clean IrO2(110), surface Ir atom (bonded to 5 O; 1.3 Å below the surface's top heavy atom; one of 6 alike) by RPBE ΔSCF on r2SCAN+rVV10 geometries (remark: its lab check passed, but had no case like this; the thin slab distorts) => Ir 4f7/2 CLS relative to the substrate component -0.62 eV
a-SiO2 with a surface OH coverage of 4.1 per nm², MoOF4 adsorbed on a full inhibitor layer of acetic acid (bound by AcOH + OH* → C2H3O2* + H2O; 3.4 per nm²), less one molecule per cell,, 1.45 nm² surface unit cell, gas-phase pressure of 10 Pa by transition-state theory on r2SCAN+rVV10 (remark: not checked against measurements; one patch of a glass that a learned potential made; the slab has a lower form; with estimated vibrations) => log10 θ_mol,eq (fractional, non-reactive) at 400 °C -5.6
monoclinic HfO2 (P21/c), Ir on Hf's site, net spin 0 μB at charge +1 and 1 μB at charge 0 by DD-r2SCAN (remark: the spin is unsure; a lower electronic state was found; such values missed their lab check) => vertical optical emission energy, conduction band to defect, charge +1 before capture 3.15 eV, vertical optical transition energy for electron ionization at q = 0 6.12 eV
a free-standing (100) film of 6 cation layers cut from polar orthorhombic (Pca21) Hf0.5Zr0.5O2, polar axis c, Hf and Zr in alternate planes, 2×1 cell, bare by one-shot HSE06 on r2SCAN+rVV10 orbitals and geometries (remark: not checked against measurements; the k-mesh can miss a band edge) => E_vac − E_CBM(bulk) at the positive polar face 2.83 eV, bulk-referenced electron affinity (negative polarization face) 3.55 eV
H_i point defect near the interface of a-Al2O3 on a-InGaZn4O7, host a-InGaZn4O7, depth from interface 1: 1.2 Å, bonded neighbors: 1 O at q = +1, 1 In at q = -1 by TASK (remark: one site in one model; one charge is only metastable; the glass itself may hold the carrier; its depth differs with its charge; the same calculation in HSE06 missed its lab check) => (+1/-1) charge transition level above the a-InGaZn4O7 VBM 2.57 eV
the gas-phase dissociative ionization e⁻ + ZrF(NMe2) → ZrF⁺ + NMe2 + 2 e⁻ by B2GP-PLYP-D3(BJ)//ωB97X-D3(BJ) (remark: not checked against measurements; a ground state's spin is unsure) => minimum energy thermochemically required for the reaction at 0 K 10.61 eV
diamond cubic Si (Fd-3m), As_Si–S_Si center, charge +1, atom: S with 3 Si at 2.27 to 2.28 Å, part of the defect by r2SCAN ΔSCF (remark: such values missed their lab check, which had only other elements; one k-point can split like atoms by about 0.3 eV) => S 2p BE shift due to initial-state effects, relative to the S-on-Si defect at q = 0 -0.18 eV
molybdenite (MoS2) (P63/mmc), Pb_Mo center by r2SCAN+rVV10 => Bader charge of the Pb atom in charge state -1 1.19 e, Bader charge of the Pb atom in charge state -2 1.19 e
perovskite-phase SrTiO3 with Ba occupying 1 of the Sr sites in 4 formula units, (001) film biaxially strained by +1%, Pm structure, pseudo-cubic cell with a ≤ b by LDA (remark: not checked against measurements; for one orientation of the dopants) => unit cell parameter a 3.918 angstrom, length of lattice vector b 3.918 angstrom, c-axis lattice constant 3.851 angstrom, cell volume per formula unit 59.11 Å3, average M–X–M angle between connected octahedra 173.9 deg
β-Si3N4(0001) (NH2: 6.0 nm⁻², NH: 6.0 nm⁻²), band of the symmetric N-H stretch of weakly hydrogen-bonded NH2 bonded to Si (2 modes per cell) at the reacting site after the step Mo(CO)6 → Mo(CO)5* + CO, cell covering 1.5 square nanometres by rev-vdW-DF2 (remark: such values missed their lab check in r2SCAN+rVV10; the product may have lower forms) => intensity-weighted average harmonic wavenumber 3420 1/cm
isolated neutral Be–Ne diatomic system, lowest-energy state found, with respect to the isolated atoms by scalar-relativistic CCSD(T) (remark: not checked against measurements) => pair interaction energy at an interatomic distance of 0.25 Å 638.8 eV, pair interaction energy at an interatomic distance of 0.3 Å 440.2 eV, pair interaction energy at an interatomic distance of 0.35 Å 323.0 eV, pair interaction energy at an interatomic distance of 0.4 Å 248.9 eV, pair interaction energy at an interatomic distance of 0.45 Å 192.6 eV, pair interaction energy at an interatomic distance of 0.5 Å 145.9 eV
Ru_Ti in a-Ti42Si8N50, average over sites by r²SCAN (remark: not checked against measurements; a learned potential made the glass; some hops don't start from their lowest state; some hops differ from the host atom's; the electronic state varies in some hops; other atoms move most in some hops; sites were chosen for an easy hop of the host's atom) => relative activation energy for vacancy hopping vs Ti (barrier difference less binding) 0.18 eV
cubic Al2Pt (Fm-3m), cubic fluorite, shear plane (001), shear direction [100], all other σij = 0 by r²SCAN (remark: not checked against measurements; in r2SCAN an instability sets in before the peak) => engineering shear strain γ at the ideal shear strength 9.6 %
bare α-Al2O3(0001), surface Al atom (bonded to 5 O; 1.5 Å below the adsorbate-free surface's top heavy atom) beside reacted CF2 (split into CF (on Al and O) and F (on Al)), coverage 0.73 per nm² by r2SCAN on r2SCAN+rVV10 geometries (remark: other products may be lower) => ground-state q_Bader(Al) 2.50 e, final-state partial charge on Al from Bader analysis, including the charge of the core hole 2.96 e
W_Ti in a-Ti42Si8N50, average over sites by r²SCAN (remark: not checked against measurements; a learned potential made the glass; other atoms move most in some hops; sites were chosen for an easy hop of the host's atom) => relative activation energy for vacancy hopping vs Ti (barrier difference less binding) 0.66 eV
hydrogen-terminated Si0.5Ge0.5 (100)-(2×1) with singly capped dimer atoms, modified by adding 0.8 × 10¹⁴ cm⁻² of HF, recoil ejection of F from the surface, 1.22 nm² slab at 0 K, F launched at 8.212 eV along the outward normal from 0.76 Å below the top atom, 1 bond to substrate Si, single run by r2SCAN molecular dynamics => magnetic moment from the spin density inside the F's atomic spheres at a simulation time of 64.56 fs 0.45 Bohr magnetons, magnetic moment from the spin density inside the F's atomic spheres at a simulation time of 81.06 fs 0.49 Bohr magnetons